Calculated properties

LaTi2CoPd (space group I4mm, #107)
functional: MACE-MPA-0 (machine-learned potential)
elastic stiffness constant C44: 20.06 GPa
νH: 0.386
polycrystalline longitudinal elastic wave velocity vl: 4.178 km/s
polycrystalline transverse sound velocity: 1.798 km/s
elastic Debye temperature θD: 224.8 K

KLaO2 (space group P6_3/mmc, #194)
functional: SevenNet-0 (machine-learned potential)
elastic stiffness constant C44: 15.30 GPa
νH: 0.313
polycrystalline longitudinal elastic wave velocity vl: 4.757 km/s
polycrystalline transverse sound velocity: 2.482 km/s
elastic Debye temperature θD: 309.7 K

TaNb2Ti2N5 (space group P3m1, #156)
functional: SevenNet-l3i5 (machine-learned potential)
elastic stiffness constant C44: 107.7 GPa
νH: 0.270
polycrystalline longitudinal elastic wave velocity vl: 7.553 km/s
polycrystalline transverse sound velocity: 4.238 km/s
elastic Debye temperature θD: 638.0 K

L10 TaIr
functional: PET-MAD-S 1.6 (machine-learned potential)
elastic stiffness constant C44: 84.53 GPa
νH: 0.327
polycrystalline longitudinal elastic wave velocity vl: 4.134 km/s
polycrystalline transverse sound velocity: 2.096 km/s
elastic Debye temperature θD: 277.9 K